formula; space group; system; method; remark; result; experiment
trigonal tantalum molybdenum nitride (Ta₃MoN₂); P3m1, No. 156; -3% biaxial strain in the (0001) plane; GGA-PBEsol; -; volume 13 Å³/atom; -
orthorhombic AlB₂N₂As; Fmm2, No. 42; -; r2SCAN+rVV10; doubtful; mean electron mass 0.34 m_e; -
Fe5PtPdNi; Amm2; +0.5% biaxial strain in the (001) plane; GGA-PBEsol; -; "density of states within about 0.2 eV of the Fermi level 0.894 states/eV per atom; spin polarisation near the Fermi level -49.02 %; largest spin moment on one atom 2.676 μB; energy relative to the unstrained cell 0.280 meV/atom; mean in-plane stress, positive in tension 0.860 GPa"; -
orthorhombic CBr₄N₂S₃; Pna2₁, No. 33; -; r2SCAN+D3(BJ); doubtful; mean electron mass 5.99 m_e; -
hexagonal Cd-Ce-Cu compound CdCeCu₂; P6₃/mmc, No. 194; -; MACE-MPA-0 (machine-learned potential); -; "shear modulus (Hill average) 27.17 GPa; Young's modulus (Hill average) 71.16 GPa; elastic constant C11 97.94 GPa; elastic constant C12 46.53 GPa; elastic constant C13 42.28 GPa; elastic constant C33 102.4 GPa"; -
cubic Nb-Rh-Co compound NbRhCo₄; F4̄3m, No. 216; spins parallel; GGA-PBEsol; -; "lattice constant a 6.586 Å; density 10.03 g/cm³; mean distance to the nearest neighbour 2.456 Å"; -
Rb2CaSe2O8; R-3m; -2.25% biaxial strain in the (0001) plane; GLLB-SC; -; mean electron mass 0.61 m_e; -
Ba2BiTaO6; C2/m; -0.75% uniaxial strain along [001]; evGW0@PBEsol; -; "onset of strong absorption (10 per μm) 4.295 eV; reflectance at 589 nm 14.77 %; refractive index at 589 nm 2.249; extinction coefficient at 589 nm 0.000; refractive index at 193 nm 2.759; extinction coefficient at 193 nm 1.425"; -
tetragonal uranium silver antimonide (UAgSb₂); P4/nmm, No. 129; -; PET-OMat-S (machine-learned potential); -; energy of formation -0.2 eV/atom; -
orthorhombic Al₆N₃P₂As; Pmm2, No. 25; at 8 GPa; rMS-RPBEl; -; density of states within about 0.4 eV of the Fermi level 0.109 states/eV per atom; -
monoclinic C₆H₈As₂O₄S; P2₁/m, No. 11; -; HSE12; -; calculated band gap 2.0 eV; -
trigonal Ni-Cu-In compound Ni₅CuIn₉; P31m, No. 157; -; AM05; -; density of states within about 0.4 eV of the Fermi level 0.307 states/eV per atom; -
Ba3Fe2O5; Immm; -; HSE; -; net moment 0.8 μB/atom; -
NiB4; R-3m; -1.6% biaxial strain in the (0001) plane; HSE; -; "density of states within about 0.2 eV of the Fermi level 0.095 states/eV per atom; energy relative to the unstrained cell 5.021 meV/atom; mean in-plane stress, positive in tension -6.920 GPa"; -
hexagonal barium iron oxide (BaFe₄O₇); P6₃/m, No. 176; +2.25% uniaxial strain along [1-100]; r²SCAN; not the ground state; "largest spin moment on one atom 4.099 μB; energy relative to the unstrained cell 2.681 meV/atom; uniaxial stress, positive in tension 2.793 GPa"; -
hexagonal zinc selenide (ZnSe); P6₃mc, No. 186; on the lattice of ZnS; GW (G0W0 from PBE); -; calculated smallest direct gap 2.971 eV; unstrained ZnSe (zincblende, F-43m): band gap 2.67 eV
RhSnTe; P21/c; -3% biaxial strain in the (010) plane; HSE; -; "calculated smallest direct gap 0.635 eV; energy relative to the unstrained cell 29.05 meV/atom; mean in-plane stress, positive in tension -7.205 GPa"; -
Ta5WCo4; P4/mmm; -; GGA-PBEsol; -; density of states within about 0.2 eV of the Fermi level 1.073 states/eV per atom; -
orthorhombic cesium rubidium magnesium iodide (CsRbMgI₄); Cmcm, No. 63; -; GGA-PBEsol; -; volume 44 Å³/atom; -
rhombohedral zinc hafnium oxide (ZnHfO₃); R3c, No. 161; -; vdW-DF; -; lowest optical phonon at the zone centre (negative if imaginary) 40.56 cm⁻¹; -
monoclinic Mg-Ir-Ga compound Mg₂Ir₂Ga₃; C2/m, No. 12; -1.2% biaxial strain in the (001) plane; r²SCAN; -; "density of states within about 0.2 eV of the Fermi level 0.342 states/eV per atom; mean in-plane stress, positive in tension -1.800 GPa"; -
hexagonal strontium palladium arsenide (SrPdAs); P6̄m2, No. 187; -; AM05; -; lowest optical phonon at the zone centre (negative if imaginary) 106.1 cm⁻¹; -
tetragonal W-Cr-Mo compound W₂CrMo; P4/mmm, No. 123; -; MACE-MPA-0 (machine-learned potential); -; "shear modulus (Hill average) 138.7 GPa; Young's modulus (Hill average) 367.9 GPa; elastic constant C11 541.0 GPa; elastic constant C12 290.8 GPa; elastic constant C13 236.0 GPa; elastic constant C33 562.8 GPa"; -
rhombohedral calcium manganese iodide (Ca₂MnI₆); R3̄, No. 148; -; r2SCAN+rVV10; -; "lattice constant a 7.565 Å; lattice constant c 20.79 Å; density 4.334 g/cm³; mean distance to the nearest neighbour 2.979 Å"; -
tetragonal Nb-Ru-Rh-Al compound NbRu₅RhAl₅; I4̄m2, No. 119; -; GGA-PBEsol; -; "density of states within about 0.4 eV of the Fermi level 0.513 states/eV per atom; shear modulus (Hill average) 117.2 GPa; Young's modulus (Hill average) 299.9 GPa; elastic constant C11 387.2 GPa; elastic constant C12 139.4 GPa; elastic constant C13 151.6 GPa"; -
tetragonal Ta₂V₂NbCr₇Mo₄; I4̄2m, No. 121; -; SevenNet-l3i5 (machine-learned potential); -; bulk modulus 236 GPa; -
orthorhombic silver yttrium sulfide (AgYS₂); Amm2, No. 38; -; GGA-PBEsol; doubtful; hole mass (harmonic mean over directions) 1.398 m_e; -
trigonal Ni-Au-In-Bi compound NiAu₂InBi; P3m1, No. 156; on the lattice of PdAu2InBi; DFT-LDA; -; density of states within about 0.2 eV of the Fermi level 0.578 states/eV per atom; -
orthorhombic chlorine (Cl); Cmce, No. 64; -; GW (G0W0 from PBE); -; calculated band gap 4.9 eV; -
HfZr3Se6Te2; P3m1; -; TPSS; -; density of states within about 0.4 eV of the Fermi level 0.223 states/eV per atom; -
orthorhombic Ti-Nb-W-Al compound TiNbW₂Al₁₂; Pmmm, No. 47; +1% uniaxial strain along [100]; HSE; -; volume 15 Å³/atom; -
cubic Sc-Ni-Cu compound ScNi₄Cu; F4̄3m, No. 216; -; PBEsol+DMFT; -; calculated band gap 0.0 eV; -